When a Zn atom (bonded to 4 O at 1.86 to 2.00 Å) in InGaZnO₄ with an amorphous structure (quenched, defect-free, sample ID 2) is calculated with HSE06 on r2SCAN geometries (remark: such values missed their lab check; a learned potential made the glass), the electric quadrupole interaction constant C_Q(⁶⁷Zn) is -23.3 MHz.